First-principles data

osbornite (TiN), (001) surface, 10.6 Å slab
functional: WC
remark: doubtful: it includes the strain energy of another functional's geometry
E_surf: 1.56 J m⁻²

Sc3In2N5 (C2/m), (100) surface, 4.6 Å film
functional: DFT-r2SCAN
E_surf: 2.57 J m⁻²

(112̄0) Ga₂NAs surface (P3m1), 7.1 Å slab
functional: PBEsol+D3(BJ)
ionisation energy: 5.03 eV

HfPtSe₄ (P3̄m1), Br substituting for Se (next to 3 Pt), substitution level 1/16
functional: DFT (LDA)
remark: doubtful
average DOS within approximately ±0.4 eV of the Fermi level: 0.232 states/eV per atom

(100) GaAl₂SbAs₂ surface (I4̄m2), 4.2 Å slab
functional: DFT-PBE
ionisation energy: 5.09 eV

(100) Cd₂ZnS₂Se surface (Imm2), 6.1 Å slab
functional: GLLB-SC
calculated smallest direct gap: 3.359 eV

SrPbHfTiO₆ (I4̄)
functional: DFT-PBE
remark: doubtful: the cell and its end members may not have kept one structure
formation energy referenced to the I4/m phases of Sr₂HfTiO₆ and Pb₂HfTiO₆: -1.144 meV per atom

Nb₂MoReS₈ (Pmm2), neutral Mo-on-Nb antisite defect (site 1 of 2), simulation box of 24 atoms
functional: r²SCAN+D3(BJ)
avg. 1NN radial relaxation around the defect (+ outward, − inward): -0.034 angstrom
maximum host-atom displacement Δr_max: 0.047 angstrom